{"compound": "GB self-diffusion in hcp Ru (along the (10-11)[1-210] symmetric tilt GB)", "method": "RPBE", "remark": "the same calculation in r2SCAN missed its lab check", "vacancy formation energy of Ru [eV]": 1.87, "self-interstitial formation energy in Ru [eV]": 5.16}